First-principles data

Q: What does LAK on r2SCAN geometries give for an O atom (bonded to 2 Ga and 1 Zn; 3.55 Å from the defect) at interstitial H (charge -1; as a hydroxyl; nearest metals Zn at 2.4 Å, Ga at 2.4 Å, Ga at 2.4 Å, Ga at 2.5 Å and Ga at 2.7 Å) in amorphous oxide with a metal composition of In:Ga:Zn = 1:4:1 (remark: such values missed their lab check; a learned potential made the glass; metals trap two of the electrons, and in HSE06 such forms are almost never as stable as charge +1; includes a lasting rearrangement of the glass)?
A: The ¹⁷O QCC (C_Q) is 3.91 MHz.

Q: What does r2SCAN with semicore states give for an O atom (bonded to 1 In and 2 Ga at 1.86 to 2.16 Å) in amorphous oxide with a metal composition of In:Ga:Zn = 2:3:1 (defect-free, melt-quenched sample 7) (remark: such values missed their lab check; a learned potential made the glass)?
A: The ¹⁷O QCC (C_Q) is 5.47 MHz.

Q: What does r2SCAN with semicore states give for an O atom (bonded to 3 In and 1 Zn at 2.07 to 2.18 Å) in a-InZnO (In:Zn = 2:1) (defect-free, melt-quenched sample 3) (remark: such values missed their lab check; a learned potential made the glass)?
A: The ¹⁷O QCC (C_Q) is 2.82 MHz.

Q: What does LAK on r2SCAN geometries give for an O atom (bonded to 1 In, 1 Ga and 1 Zn; 3.04 Å from the defect) at an O vacancy holding two H (charge 0; as two H on metals; the missing O was bonded to 2 In and 2 Zn; nearest metals In at 2.0 Å, Zn at 2.0 Å, Zn at 2.2 Å, In at 2.7 Å and Ga at 3.3 Å) in a-InGaZnO4 model prepared by cooling at 3 K/ps (remark: such values missed their lab check; a learned potential made the glass)?
A: The ¹⁷O QCC (C_Q) is 4.41 MHz.

Q: What does LAK on r2SCAN geometries give for an O atom (bonded to 1 In and 3 Zn; 3.80 Å from the defect) at an O vacancy (charge 0; the missing O was bonded to 2 In and 1 Zn; nearest metals In at 2.0 Å, In at 2.1 Å, Zn at 2.6 Å, Zn at 2.8 Å and Zn at 3.4 Å) in a-InZnO (In:Zn = 1:3) (remark: such values missed their lab check; a learned potential made the glass; it may ionize in a larger cell)?
A: The ¹⁷O QCC (C_Q) is 2.84 MHz.

Q: What does HSE06 on r2SCAN geometries give for an O atom (neighbours Ga at 1.85 Å (which has 5 O), Ga at 1.87 Å (4 O), Ga at 1.95 Å (5 O); 2.57 Å from the defect) at an O vacancy holding one H (charge -1; as H on metal; the missing O was bonded to 3 Ga; nearest metals Ga at 1.7 Å, Ga at 1.7 Å, Ga at 2.0 Å, Ga at 3.3 Å and Ga at 3.3 Å) in Ga2O3 in the amorphous state (remark: such values missed their lab check; a learned potential made the glass; metals trap two of the electrons)?
A: The ¹⁷O QCC (C_Q) is 4.90 MHz and the quadrupolar asymmetry is 0.55.

Q: What does LAK on r2SCAN geometries give for an O atom (bonded to 2 In and 1 Ga at 1.84 to 2.17 Å) (the higher in coupling of 2 such) in amorphous In-Ga-Zn oxide (In:Ga:Zn = 4:1:1) (defect-free, quenched sample 6) (remark: such values missed their lab check; a learned potential made the glass)?
A: The ¹⁷O QCC (C_Q) is 5.48 MHz.

Task: estimate the LAK on r2SCAN geometries result for an O atom (bonded to 1 Ga and 2 Zn at 1.83 to 1.96 Å) in amorphous oxide with a metal composition of In:Ga:Zn = 1:3:6 (defect-free, melt-quenched sample 5) (remark: such values missed their lab check; a learned potential made the glass).
Answer: ¹⁷O QCC (C_Q) -3.93 MHz

Task: estimate the HSE06 on r2SCAN geometries result for an O atom (bonded to 1 In, 1 Ga and 1 Zn; 3.61 Å from the defect) at an O vacancy (charge +2; the missing O was bonded to 3 Ga and 1 Zn; nearest metals Ga at 2.1 Å, Ga at 2.3 Å, Ga at 2.3 Å, Zn at 2.4 Å and Ga at 3.0 Å) in amorphous oxide with a metal composition of In:Ga:Zn = 1:3:2 (remark: such values missed their lab check; a learned potential made the glass).
Answer: ¹⁷O QCC (C_Q) 2.78 MHz

Task: estimate the r2SCAN with semicore states result for an O atom (bonded to 2 Ga and 2 Zn at 1.91 to 2.10 Å) in a-GaZnO (Ga:Zn = 2:1) (defect-free, melt-quenched sample 7) (remark: such values missed their lab check; a learned potential made the glass).
Answer: ¹⁷O QCC (C_Q) 3.18 MHz

Task: estimate the LAK on r2SCAN geometries result for an O atom (bonded to 2 Ga and 2 Zn; 3.07 Å from the defect) at an O vacancy holding two H (charge +2; as one H on metal and a hydroxyl; the missing O was bonded to 2 Ga and 1 Zn; nearest metals Ga at 1.6 Å, Zn at 2.7 Å, Ga at 2.8 Å, Ga at 2.8 Å and Ga at 3.1 Å) in amorphous oxide with a metal composition of In:Ga:Zn = 1:2:1 (remark: such values missed their lab check; a learned potential made the glass).
Answer: ¹⁷O QCC (C_Q) 3.84 MHz

Task: estimate the LAK on r2SCAN geometries result for an O atom (bonded to 1 Ga and 3 Zn; 2.72 Å from the defect) at an O vacancy (charge 0; the missing O was bonded to 2 Ga and 1 Zn; nearest metals Ga at 1.6 Å, Ga at 1.8 Å, Zn at 2.5 Å, Zn at 3.0 Å and Zn at 3.4 Å) in a-GaZnO (Ga:Zn = 1:5) (remark: such values missed their lab check; a learned potential made the glass).
Answer: ¹⁷O QCC (C_Q) -0.61 MHz

Task: estimate the HSE06 on r2SCAN geometries result for an O atom (bonded to 3 Zn; to 4 Zn without the defect; 2.98 Å from the defect) at interstitial H (charge -1; as H on metal; nearest metals Zn at 1.6 Å, Zn at 1.7 Å, Zn at 2.4 Å, Zn at 2.5 Å and In at 3.1 Å) in a-InZnO (In:Zn = 1:5) (remark: such values missed their lab check; a learned potential made the glass; usually not the lowest form at this charge).
Answer: ¹⁷O QCC (C_Q) -4.13 MHz

Task: estimate the LAK on r2SCAN geometries result for an O atom (bonded to 3 Ga; 2.16 Å from the defect) at an O vacancy (charge +2; the missing O was bonded to 3 Ga; nearest metals Ga at 2.2 Å, Ga at 2.3 Å, Ga at 2.4 Å, Ga at 2.9 Å and Ga at 3.3 Å) in a-GaZnO (Ga:Zn = 5:1) (remark: such values missed their lab check; a learned potential made the glass).
Answer: ¹⁷O QCC (C_Q) 5.86 MHz

Q: What does HSE06 on r2SCAN geometries give for an O atom (bonded to 2 In and 1 Ga; 2.75 Å from the defect) at an O vacancy holding one H (charge +1; as H on metal; the missing O was bonded to 3 In and 1 Ga; nearest metals In at 2.0 Å, In at 2.1 Å, Ga at 2.4 Å, In at 2.6 Å and In at 3.8 Å) in a-InGaO (In:Ga = 1:1) (remark: such values missed their lab check; a learned potential made the glass)?
A: The ¹⁷O QCC (C_Q) is 5.12 MHz.

Q: What does LAK on r2SCAN geometries give for an O atom (neighbours Ga at 1.87 Å (which has 5 O), Ga at 1.88 Å (5 O), In at 2.07 Å (6 O); 3.24 Å from the defect) at an O vacancy holding one H (charge +1; as H on metal; the missing O was bonded to 2 In and 1 Ga; nearest metals Ga at 1.9 Å, In at 2.7 Å, Ga at 3.0 Å, Ga at 3.2 Å and In at 3.2 Å) in a-InGaO (In:Ga = 1:2) (remark: such values missed their lab check; a learned potential made the glass)?
A: The ¹⁷O QCC (C_Q) is 4.05 MHz and the quadrupolar asymmetry is 0.40.